Computed values

Crystal & Functional & Remark & Minimum thermal conductivity at 300 K (Cahill-Pohl model) [W/m·K] & Cahill minimum lattice thermal conductivity κ$_{min}$ at high temperature [W/m·K] & Longitudinal sound velocity [km/s] & Transverse sound velocity [km/s] \\
\hline
amorphous B50Y32Al18 oxide & r²SCAN+rVV10 & a learned potential made the glass & 1.1 & 1.3 & 5.73 & 3.01 \\